Computed values

Within HSE06, niobium replacing tin (NbSn) in NaCl-type tin monoselenide (site fraction 1/16) (remark: doubtful: the moment doesn't fit the electron count, so bands are partly filled on this k-mesh) is found to have a calculated E_gap (HOMO-LUMO) of 0.000 eV, a net magnetic moment of the simulation cell (spin only) of 3.25 μ_B and a maximum local spin moment of 2.187 μ_B.

Within PBEsol, niobium replacing vanadium (Nb_V) (next to 4 Pt and 10 V) in V7Pt (space group I4/mmm) (site fraction 1/28) is found to have a mean density of states in a window of roughly ±0.4 eV centred on E_F of 0.891 states/eV per atom.

Within PBEsol+DMFT, Sr3RhC3P2N (space group Pm) is found to have a largest paramagnetic-state d-shell local moment at long times of 0.000 μ_B and an instantaneous d-shell moment (maximum over sites) of 1.289 μ_B.

BeZn3S2Se2 (space group R3m) was studied in PBEsol, where its Debye temperature Θ_D from the average sound velocity equals 345.1 K.